DFT results

Within GGA-PBEsol, Mg1 Mo1 N2 (R3̄m) is found to have a formation energy from the elements of -0.79 eV/atom.
Ba1 Fe1 O6 Sb2 (R3) was studied in vdW-DF-C09 (remark: doubtful: it relaxed to a cell whose proportions differ from the given one's by over 8%), where its formation energy from the elements equals -1.67 eV/atom.